Simulation summary

With HSE06, we obtain for ordered In0.5Al0.5Cl2 (Pnma, No. 62) a calculated band gap of 4.8 eV.
Calculations on rock-salt BaS (Fm-3m) with r2SCAN+rVV10 yield a mean Bader basin volume (Ba) of 27.8 Å³ and a mean Bader basin volume (S) of 37.5 Å³.
Calculations on Bi2SrO6 (P63/mcm, No. 193) with r2SCAN+SOC yield a r2SCAN gap with the coupling of 1.68 eV. Experiment gives Bi2SrO6 (P-31m) an optical gap of 2.0 eV (diffuse reflectance).
With r2SCAN, we obtain for Al3Ga2La3 (Cmcm, No. 63) an electrons per atom (filled shells, La 5d) of 2.1, a band centre from the Fermi level (filled shells, La 5d) of -1.52 eV, an electrons per atom (filled shells, La 4f) of 0.1, a band centre from the Fermi level (filled shells, La 4f) of -1.29 eV, an electrons per atom (filled shells, Ga 4s) of 1.0 and a band centre from the Fermi level (filled shells, Ga 4s) of -6.56 eV.
Calculations on CeCl2F2 (Cmmm, No. 65) with r2SCAN+rVV10 shifted to the HSE06 gap yield a refractive index at 589 nm (along a) of 2.90, a refractive index at 589 nm (along b) of 2.32 and a refractive index at 589 nm (along c) of 2.02.
With r2SCAN, we obtain for Pd2NiSb2 (Ibam, No. 72) a states at the Fermi level per eV per atom of its element (Ni 3d) of 0.45, a states at the Fermi level per eV per atom of its element (Pd 4d) of 0.21, a states at the Fermi level per eV per atom of its element (Sb 5s) of 0.049 and a states at the Fermi level per eV per atom of its element (Sb 5p) of 0.43.
Calculations on Mg2Co3O8 (P63mc) with r2SCAN+U yield a mean spins with what they induce (Co) of 1 μB.
Calculations on C24H22N4O8S2 (P-1, No. 2) with r2SCAN+rVV10 yield an electron effective mass of 31.00 m_e.
Calculations on Ga2ZnAg (P4/mmm, No. 123) with r2SCAN yield a field gradient Vzz (Ag) of -0.82 ×10²¹ V/m², a field gradient's asymmetry (Ag) of 0.00, a field gradient Vzz (Zn) of -0.11 ×10²¹ V/m², a field gradient's asymmetry (Zn) of 0.00, a quadrupole coupling size (Zn) of 0.334 MHz and a highest NQR line (Zn) of 0.100 MHz.
Calculations on ZnRhNiCa2 (Imm2, No. 44) with r2SCAN yield a quadrupole coupling size (Zn) of 22.6 MHz and a highest NQR line (Zn) of 6.39 MHz.
With r2SCAN, we obtain for HfPtSr2O6 (C2/m, No. 12) an electron mass (normal to the bc plane) of 0.34 m_e, an electron mass (along c) of 0.80 m_e and an electron mass (along b) of 0.82 m_e.
With HSE06, we obtain for NbTiCrO6 (P42nm, No. 102) a calculated band gap of 3.4 eV.
Calculations on Ga5PdZr (P4/mmm, No. 123) with r2SCAN yield an interband ε2 (3 eV) of 18 and an interband ε2 (5 eV) of 8.9.
Calculations on ZnErRbS3 (Cmcm, No. 63) with r2SCAN+rVV10 shifted to the HSE06 gap yield a refractive index at 589 nm (along a) of 2.28, a refractive index at 589 nm (along b) of 2.17 and a refractive index at 589 nm (along c) of 2.29.
Calculations on NbNa2FrS4 (I-42m, No. 121) with HSE06 yield a calculated least direct gap of 3.16 eV, a calculated band gap with spin-orbit coupling of 3.07 eV and a calculated least direct gap with spin-orbit coupling of 3.16 eV.
Calculations on ZnRu4Ta3 (P4/mmm, No. 123) with r2SCAN yield an electrons per atom (filled shells, Ta 5d) of 3.8, a band centre from the Fermi level (filled shells, Ta 5d) of -3.87 eV, an electrons per atom (filled shells, Ru 4d) of 7.4, a band centre from the Fermi level (filled shells, Ru 4d) of -3.56 eV, an electrons per atom (filled shells, Zn 3d) of 10 and a band centre from the Fermi level (filled shells, Zn 3d) of -7.63 eV.
Calculations on AgCe3GeS7 (P63, No. 173) with r2SCAN yield an other spins edge below the valence band top of 1.08 eV and an other spins edge above the conduction band bottom of 0.36 eV.
Calculations on Pd7La3P4 (C2/m, No. 12) with r2SCAN yield a volume of 19 Å³/atom.
Calculations on IrNiFeTa (Pmmm, No. 47) with r2SCAN yield a shear modulus of 126 GPa, a Young's modulus of 323 GPa, a Poisson ratio of 0.28, a density of 15.2 g/cm³, a hydrostatic bulk modulus of 246 GPa and a universal anisotropy index of 0.76.
With r2SCAN, we obtain for La2ZnAl7 (P4mm) a nearest neighbours (Zn–Al) of 2.48 Å, a nearest neighbours (Al–Al) of 2.56 Å and a nearest neighbours (La–Al) of 3.30 Å.
With r2SCAN+rVV10, we obtain for CaAgNaCl4 (Imma, No. 74) a field gradient Vzz (Ca) of -1.12 ×10²¹ V/m², a field gradient's asymmetry (Ca) of 0.98, a quadrupole coupling size (Ca) of 1.11 MHz and a highest NQR line (Ca) of 0.213 MHz.
Calculations on TlTmCdCl6 (P-31c) with r2SCAN+rVV10 yield a quadrupole coupling size (Cl) of 10.9 MHz and a highest NQR line (Cl) of 5.76 MHz.
With HSE06, we obtain for KBaBiO4 (I4mm) a calculated band gap of 2.4 eV.
With r2SCAN, we obtain for Ba3CaBi2O9 (Immm) a hole mass (along a) of 1.3 m_e, a hole mass (along c) of 3.5 m_e and a hole mass (along b) of 31 m_e.
Calculations on SnTiSe (P4/nmm, No. 129) with r2SCAN yield a states at the Fermi level of 0.37 per eV per atom.
Calculations on ZrLaGe (I4/mmm, No. 139) with r2SCAN yield a log moment slope with log volume of 2.90 and a hydrostatic bulk modulus of 63.4 GPa.
Calculations on TiSrGeO5 (C2/c, No. 15) with r2SCAN yield a bulk modulus of 126 GPa.
With r2SCAN+rVV10 shifted to the HSE06 gap, we obtain for BiTb3Rb4S8 (R-3m, No. 166) a refractive index at 589 nm (across c) of 2.44 and a refractive index at 589 nm (along c) of 2.27.
Calculations on La3Ag2Au9 (Immm) with r2SCAN yield a mean Bader charge (La) of 1.74 e, a mean Bader charge (Ag) of 0.03 e and a mean Bader charge (Au) of -0.59 e.
With r2SCAN, we obtain for Au2Cs4O (C2/m, No. 12) a mean Bader charge (Cs) of 0.76 e, a mean Bader charge (Au) of -0.79 e and a mean Bader charge (O) of -1.45 e.
Calculations on SnPtSrGe2 (I4mm, No. 107) with r2SCAN yield a bulk modulus of 83 GPa.
With r2SCAN+rVV10, we obtain for C32H28MnO10 (P-1) an elastic constant (C45) of -15.7 GPa, an elastic constant (C46) of 8.4 GPa and an elastic constant (C56) of -6.2 GPa.